Compound & Theory & Remark & Result \\
\hline
one Cd atom on free-standing monolayer 1H-TaS2 with one S vacancy in the upper face & rev-vdW-DF2 & the same calculation in r2SCAN+rVV10 missed its lab check & adsorption energy at the most stable site, relative to the isolated atom (positive = bound) 1.03 eV; transition-state energy relative to the isolated atom, for passage through the sheet 3.07 eV; energy at the most stable site relative to bulk Cd -0.19 eV; saddle-point energy for Cd permeation through the sheet, relative to bulk Cd 3.91 eV; lowest-energy-site energy with respect to an adatom on the pristine monolayer -0.52 eV; energy change from an adatom on the pristine sheet to the transition state for crossing the sheet 3.59 eV \\
lone magnesium atom on a free-standing one-layer 1T-TiS$_2$ membrane with one missing S atom in the top face & r2SCAN+rVV10 & this method missed its lab check; a site away from the opening is lower & adsorption energy at the most stable site, relative to the isolated atom (positive = bound) 2.64 eV; energy at the most stable site relative to bulk Mg -0.83 eV; lowest-energy-site energy with respect to an adatom on the pristine monolayer 0.21 eV \\
single Cu atom on suspended single-layer 1H-WS$_2$ with one V_S in the top face & HSE06+rVV10 on r2SCAN+rVV10 geometries & the same calculation in r2SCAN+rVV10 missed its lab check & adsorption energy at the most stable site, relative to the isolated atom (positive = bound) 2.84 eV; transition-state energy relative to the isolated atom, for passage through the sheet 2.92 eV; lowest-energy-site energy with respect to an adatom on the pristine monolayer -1.88 eV; energy change from an adatom on the pristine sheet to the transition state for crossing the sheet 3.88 eV \\
single Pb atom on suspended single-layer 1H-WS$_2$ with one V_S in the top face & RPBE on r2SCAN+rVV10 geometries & the same calculation in r2SCAN+rVV10 missed its lab check & adsorption energy at the most stable site, relative to the isolated atom (positive = bound) 1.98 eV; transition-state energy relative to the isolated atom, for passage through the sheet 6.66 eV; lowest-energy-site energy with respect to an adatom on the pristine monolayer -1.55 eV; energy change from an adatom on the pristine sheet to the transition state for crossing the sheet 7.09 eV \\